Compound	Space group	Case	Functional	Remark	Result
gaseous SiMe2Cl2	-	-	PBE0-D3(BJ)	-	interatomic distance between the central silicon atom and the carbon atom of the ligand 1.849 angstrom; interatomic distance between the central silicon atom and the chlorine atom of the ligand 2.059 angstrom; IAO charge on the central Si 1.20 e; q_Bader(Si), central atom 2.88 e
a stack of amorphous HfO2 between Pt(111) electrodes	-	interface 1	HSE06	one small model of the interface; run without spin; this method failed its lab check on electron barriers	hole barrier height from the Fermi level to the oxide VBM 2.33 eV
gas-phase dissociation Si(NH2)(NMe2)2 → Si(NH2)(NMe2) + NMe2	-	-	PBE0-D3(BJ)//ωB97X-D3(BJ)	not checked against measurements	bond dissociation energy at 0 K 1.89 eV
amorphous InGaZnO4 of low density (5.24 g/cm³)	-	hydroxyl's H at interstitial H (charge +1)	LAK on r2SCAN geometries	such values missed their lab check, which had only other elements; a learned potential made the glass; some sites aren't minima in HSE06; some sites include a lasting rearrangement of the glass	²H quadrupole coupling e²qQ/h (C_Q), average magnitude over the 6 sites with the H-bearing O bonded to 2 In and 1 Zn 0.263 MHz; ²H quadrupole coupling e²qQ/h (C_Q), average magnitude over the 3 sites with the H-bearing O bonded to 1 In and 1 Ga 0.263 MHz; size of the quadrupole coupling C_Q of ²H (mean over the 3 sites where its O is bonded to 1 In, 1 Ga and 1 Zn) 0.271 MHz; ²H quadrupole coupling e²qQ/h (C_Q), average magnitude over the 3 sites with the H-bearing O bonded to 1 In and 2 Zn 0.288 MHz
La2Te5	#63	r2SCAN structure, axes a < c < b	r2SCAN + spin-orbit coupling	without dispersion, so weakly bound layers or chains may lie too far apart	Sharvin conductance per unit area through the (001) plane 0.401 ×10¹⁵ S/m²; Sharvin conductance per unit area through the (100) plane 0.401 ×10¹⁵ S/m²; Sharvin conductance per unit area through the (010) plane 0.00211 ×10¹⁵ S/m²; Sharvin conductance per unit area through the (110) plane 0.399 ×10¹⁵ S/m²; Sharvin conductance per unit area through the (101) plane 0.335 ×10¹⁵ S/m²; Sharvin conductance per unit area through the (011) plane 0.399 ×10¹⁵ S/m²
Al2Sc	#227	randomly distributed substitutional Sc on Al sites, 5.9 per 100 lattice sites, or 9% of the Al sites	PBEsol	-	N(EF) 0.71 states/(eV atom)
Cu (copper)	#225	V_Cu-mediated Ga_Cu diffusion, path: the lowest for long-range travel	RPBE	a rival form or path lies close; the same calculation in PBEsol missed its lab check	pressure derivative of the migration barrier, dE_m/dP 1.9 Å³; dE_m/dε for in-plane biaxial strain, (111) plane (ε > 0 in tension, min. over orientations) -23 meV/%; biaxial strain sensitivity of the activation energy for migration, (111) plane, tension positive, signed maximum over orientations -15 meV/%; minimum strain derivative of the migration barrier over orientations, uniaxial stress along [100] (tensile strain positive) -53 meV/%; largest (most positive) strain coefficient of the migration energy among orientations, under uniaxial tension along [100] 23 meV/%
isolated neutral Zr–Pd diatomic system	-	lowest electronic state found, classical scattering by the repulsive part of the potential, Pd striking Zr at rest, by laboratory energy	scalar-relativistic r2SCAN	not checked against measurements	nuclear stopping cross section per target atom at a projectile energy of 217 eV 492 eV Å²; nuclear stopping cross section per target atom at a projectile energy of 650 eV 978 eV Å²; nuclear stopping cross section per target atom at a projectile energy of 2167 eV 1910 eV Å²; nuclear stopping cross section per target atom at a projectile energy of 6500 eV 3040 eV Å²